Computed values

Ge7Si (space group Pmm2), +1.5% biaxial strain in the (100) plane by GGA-PBE -> energy relative to the unstrained structure 4.645 meV/atom, average in-plane normal stress (+ tensile, − compressive) 2.039 GPa
Sr2ZrSnO6 (space group P4/m), +1% biaxial strain in the (110) plane, other dimensions held by rigid-ion Morse (force field) -> energy relative to the unstrained structure 3.421 meV/atom, average in-plane normal stress (+ tensile, − compressive) 3.867 GPa
HfNi5 (space group F-43m), +1.5% uniaxial strain along [110] by SevenNet-0 (machine-learned potential) -> energy relative to the unstrained structure 1.558 meV/atom, uniaxial tensile stress (negative in compression) 2.682 GPa
Ge2Si3 (space group C2/m), +1.2% biaxial strain in the (001) plane by PET-OMAD-S (machine-learned potential) -> energy relative to the unstrained structure 2.531 meV/atom, average in-plane normal stress (+ tensile, − compressive) 1.592 GPa
WV3O8 (space group Pmmm), +6.75% shear strain between [010] and [001] by PET-OMat-S (machine-learned potential) (remark: doubtful: it relaxed to a cell whose proportions differ from the given one's by over 8%) -> energy relative to the unstrained structure 7.795 meV/atom, shear component of the stress tensor 3.362 GPa
ZrGe3O8 (space group C222), +1% biaxial strain in the (001) plane by PET-OMat-S (machine-learned potential) -> energy relative to the unstrained structure 1.570 meV/atom, average in-plane normal stress (+ tensile, − compressive) 2.134 GPa
BiSbTe3 (space group R3m), +0.75% uniaxial strain along [11-20] by PET-MAD-S 1.6+D3(BJ) (machine-learned potential) -> energy relative to the unstrained structure 0.237 meV/atom, uniaxial tensile stress (negative in compression) 0.296 GPa
PbSbS2Br (space group C2/m), -1% uniaxial strain along [100] by GGA-PBEsol -> energy relative to the unstrained structure 0.337 meV/atom, uniaxial tensile stress (negative in compression) -0.389 GPa
Pb2TiNbO6 (space group P4/mmm), +4.5% shear strain between [100] and [001] by PET-OMat-S (machine-learned potential) -> energy relative to the unstrained structure 5.470 meV/atom, shear component of the stress tensor 2.944 GPa
GeSi3 (space group P2/m), -1.6% biaxial strain in the (100) plane by r²SCAN -> energy relative to the unstrained structure 7.624 meV/atom, average in-plane normal stress (+ tensile, − compressive) -3.753 GPa
ordered WGe0.2Si1.8 (space group Fmm2), -3% biaxial strain in the (001) plane, other dimensions held by MACE-MPA-0 (machine-learned potential) -> energy relative to the unstrained structure 59.07 meV/atom, average in-plane normal stress (+ tensile, − compressive) -24.46 GPa
CsYHgSe3 (space group Cmcm), -1% biaxial strain in the (001) plane by PET-OMat-S (machine-learned potential) -> energy relative to the unstrained structure 1.035 meV/atom, average in-plane normal stress (+ tensile, − compressive) -0.515 GPa